DFT results

- NbOI₂-structured monolayer TiOBr₂, relaxed from a polar start: r2SCAN+rVV10 (remark: not checked against measurements) thickness between the outermost atomic planes 3.64 Å, 2D electric polarization in the plane of the sheet 196 pC/m, Z_eff per metal atom over its polar displacement 9.1 e
- m-hafnium oxide, Ba_Hf-C_O associate, charge +2, on the O site with 3 Hf at 2.04 to 2.14 Å, atom: C with 2 O at 1.30 to 1.33 Å and 2 Hf at 2.39 to 2.65 Å, part of the defect: r²SCAN QTAIM atomic charge of C in the ground state 1.14 e
- polar orthorhombic (Pca21) ZrO₂ with Be on 3.12% of the cation sites and compensating vacancies on 1.56% of the O sites, (111) film at -2% biaxial strain, one quasi-random Zr31BeO63 cell, uniform polarization reversal through the tetragonal structure: r2SCAN+rVV10 anion switching displacement relative to the cations (mean) 0.561 Å, path-averaged dynamical charge of the anion -1.99 e
- amorphous ZrF4, top Zr atom (originally bonded to 6 F) carrying 2 C2H5 (the surface has 2 F fewer), 1.39 nm² cell: r2SCAN+rVV10 (remark: one site of one small amorphous model) Bader atomic charge of Zr 2.49 e, total Bader charge of the ligands -0.86 e, outward relaxation of the Zr atom 0.17 Å, minimum bond length of the Zr atom to the surface 2.16 Å, number of remaining Zr–surface bonds 5
- cleavage of SiHCl₃* into SiHCl₂* and Cl* on the (100) face of Co/Si-terminated CoSi predosed with 1.3 iPr-amd per square nanometre, 1.56 nm² cell, iPr-amd: N,N'-diisopropylacetamidinate: harmonic transition-state theory on rev-vdW-DF2 (remark: this method missed its lab check on clean surfaces' barriers; the saddle is mainly another motion than the bond's breaking) log10 of the forward rate constant in s⁻¹ at 200 °C 11.7, log10 of the forward rate constant in s⁻¹ at 300 °C 11.9, log10 of the forward rate constant in s⁻¹ at 400 °C 12.0, log10(k_rev/s⁻¹) at 300 °C, per site at unit coverages -3.1
- otherwise H-covered Ge(001)-2×1, reaction GeCl4(g) → GeCl3* + Cl* (dissociative adsorption; GeCl3 goes to the Sn atom and Cl to the Ge atom) at neighbouring atoms of two dimers in one row (bare Ge and bare Sn), 2.56 nm² cell: transition-state theory on rev-vdW-DF2//r2SCAN+rVV10 (remark: r2SCAN+rVV10 missed its lab check on barriers; a lower path may exist) log₁₀ of the rate of crossing the barrier from the gas, per free site, in s⁻¹, at p = 1 Torr and T = 300 °C 2.1, log₁₀ of the rate of crossing the barrier from the gas, per free site, in s⁻¹, at p = 1 Torr and T = 400 °C 2.1, log₁₀ of the rate of crossing the barrier from the gas, per free site, in s⁻¹, at p = 1 Torr and T = 500 °C 2.0, log k (base 10, s⁻¹) referenced to the adsorbed state, T = 300 °C 10.0, log k (base 10, s⁻¹) referenced to the adsorbed state, T = 400 °C 10.3, log k (base 10, s⁻¹) referenced to the adsorbed state, T = 500 °C 10.6
- clean InAs(110) surface, neutral N atom on As's site, 1.57 nm² cell: r2SCAN+rVV10 (remark: this method missed its lab check) E_seg(6→surface), negative = favourable 0.09 eV, E(layer 2) − E(layer 6) -0.20 eV, E_seg (layer 6 → layer 3), negative if favorable 0.10 eV, E_seg, 6th → 4th layer (negative if favorable) -0.03 eV
- CCF* dissociation into CF* and C* on Ir(100): r2SCAN+rVV10//rev-vdW-DF2 (remark: the same calculation in rev-vdW-DF2 missed its lab check) ETS − EIS, with the adsorbed reactant as initial state 0.96 eV
- gas-phase ligand-exchange reaction TaH(CH₃)₃Cl + BH₃ → TaH₂(CH₃)₃ + BH₂Cl: ωB97X-D3(BJ) Ta–Cl interatomic distance for the bond that reacts in the first reactant 2.30 Å, MBO(Ta–Cl) for the reacting bond in the first reactant 1.09, atomic charge of Ta in the first reactant from Hirshfeld population analysis 0.65 e, B–H bond length (reacting bond, second reactant) 1.20 Å, BO_Mayer(B–H) of the reacting bond in reactant 2 0.98, B Hirshfeld charge (reactant 2) 0.18 e
- amorphous In-Ga-Zn oxide (In:Ga:Zn = 2:3:1), Ga atom (neighbours O at 1.92, 1.93 and 2.04 Å; H at 1.54 Å; nearest metal Ga at 3.15 Å; 1.54 Å from the defect) at an O vacancy with one H 2.3 Å away (charge 0; as H on metal; the missing O was bonded to 2 Ga and 1 Zn; the metals nearest to the vacant site are Ga at 1.6 Å, Zn at 2.6 Å, Ga at 2.9 Å, Zn at 3.4 Å and Ga at 3.4 Å): HSE06 on r2SCAN geometries (remark: not checked against measurements; a learned potential made the glass; this method's Ga and In couplings were 30 to 70% too small in two measured radicals; the isotropic part lacks core polarization; this form is never the stable one in HSE06) ⁶⁹Ga isotropic hyperfine coupling constant 116 MHz, principal ⁶⁹Ga hyperfine coupling constant of smallest magnitude 111 MHz, intermediate-magnitude principal component of the gallium-69 hyperfine interaction 111 MHz, ⁶⁹Ga hyperfine coupling Azz (largest-magnitude principal value) 126 MHz
- amorphous In-Ga-Zn-O (In:Ga:Zn = 3:2:1), O atom (neighbours In at 2.01 Å (which has 5 O), In at 2.11 Å (5 O), In at 2.19 Å (5 O); 2.63 Å from the defect) at an O vacancy (charge +2; the missing O was bonded to 3 In and 1 Ga; nearest metals In at 2.3 Å, In at 2.4 Å, Ga at 2.4 Å, In at 2.5 Å and Ga at 3.7 Å), 1 eV broadening, energy scale calibrated to ZnO's measured peak: r2SCAN with a full core hole (remark: not checked against measurements; a learned potential made the glass) oxygen K-edge photoabsorption cross section at peak 1 of 4 0.96 Mb, O K-edge XAS peak cross-section (peak 2 of 4) 0.71 Mb, O K-edge NEXAFS cross section at the 3rd of 4 maxima 0.71 Mb, σ_peak (O K-edge, peak 4 of 4) 0.36 Mb
- amorphous GaZnO_x (Ga/Zn = 5/1), O atom (neighbours Ga at 1.81 Å (which has 4 O), Ga at 1.89 Å (5 O), Ga at 2.03 Å (5 O); 2.26 Å from the defect) at an O vacancy (charge +2; the missing O was bonded to 3 Ga; nearest metals Ga at 2.2 Å, Ga at 2.5 Å, Ga at 2.6 Å, Ga at 3.1 Å and Zn at 3.1 Å): r²SCAN (remark: not checked against measurements; a learned potential made the glass; without the cell's charged background, about 0.2 eV higher per unit of positive charge; with the core hole its sign may differ) initial-state contribution to the O 1s binding energy shift from the average over O atoms in the defect-free film 0.46 eV, initial-state ΔBE(O 1s) vs. the same atom without the defect 0.76 eV
- reaction Ru(hfac)2(CO)2* → Ru(hfac)2(CO)* + CO* on Ru(0001) precovered with 23.9 B per nm², 1.59 nm² cell, hfac: hexafluoroacetylacetonate: RPBE//rev-vdW-DF2 (remark: the barrier may be too high, as the path starts above the reactants' lowest state; the search may have missed a lower arrangement of the layer; the reactant is unbound in this method, so this means little) ETS − EIS, with the adsorbed reactant as initial state 1.99 eV
- cubic dysprosium oxide, Agᵢ center, with the pure elements as reservoirs: HSE (remark: a lower state may be missing; the guest may have taken a host atom's site; the guest's 4f shell is frozen; not checked against measurements) defect formation energy ΔHD,q (q = -1, EF = EV) 9.62 eV
- Si₂N₂O on Si(001), Si dangling bond (backed by three Si, a centre of the Pb family) with N in place of the Si near the interface, 0.9 Å into the Si from interface 1: TASK (remark: one site in one model; a metastable level in HSE06; the defect moves or rebonds away from this site; a nearby site is lower; a lower state of another sort isn't counted; the same calculation in HSE06 missed its lab check) trap energy ET − EV for the +2/+1 transition, referenced to the Si valence band 0.65 eV
- 4H-silicon carbide, S_C-Fᵢ associate, 4H polytype, charge 0, spin 1/2, on the hexagonal site of C, about Cs symmetry, nucleus: F with 3 Si at 1.88 to 1.95 Å, part of the defect, 4.38 Å from the atom with the most spin: PBEsol on HSE06 geometries (remark: probably depends on the cell's size; a mean over unlike nuclei or directions; in a test radical the isotropic part was over 25% off the all-electron value) isotropic ¹⁹F hyperfine coupling constant 1.80 MHz, anisotropic ¹⁹F hyperfine constant b (A∥ = a + 2b) 2.59 MHz